Calculated properties

crystal & symmetry & system & functional & remark & result \\
\hline
(001)-oriented Ni2GeSi surface & No. 11 & 5.7 Å slab & MACE-MPA-0 (machine-learned potential) & - & surface energy 1.29 J m⁻² \\
GaAlP2 & No. 156 & Si_P (next to 3 Al and 1 Ga), 1 of 18 replaced & LDA & doubtful & net spin magnetization integrated over the cell 0.347 μB; maximum site-projected spin moment 0.115 μB \\
In3GaSb3P & Pm & - & MACE-MPA-0 (machine-learned potential) & - & isotropic aggregate V_P 3.696 km s⁻¹; isotropic aggregate V_S 1.926 km s⁻¹; Debye temperature from elastic constants 202.0 K \\
In3AlGaN2As3 & Cm & (010) surface, 3.9 Å film & LDA & doubtful: it includes the strain energy of another functional's geometry & surface energy 0.54 J m⁻² \\
Ge3SiO8 & No. 10 & neutral V_Ge (site 1 of 2), 48-site supercell, all Δμ = 0 relative to the elemental phases & PET-OMat-S (machine-learned potential) & - & defect formation energy 10.88 eV \\
HfSSe & - & neutral S vacancy in a sheet, under +2.4% of biaxial strain in its plane, 36-atom cell & GGA-PBE & doubtful: the moment doesn't fit the electron count, so bands are partly filled on this k-mesh & net spin magnetization integrated over the cell 0.772 μB; maximum site-projected spin moment 0.060 μB \\
SnSiC2 & No. 115 & - & GGA-PBE & - & atomic volume 13.2 Å³/atom \\
(100)-oriented D023 zirconium trialuminide surface & - & 4.0 Å slab & r²SCAN & - & N(E) within ~0.2 eV of E_F 0.568 states/eV per atom \\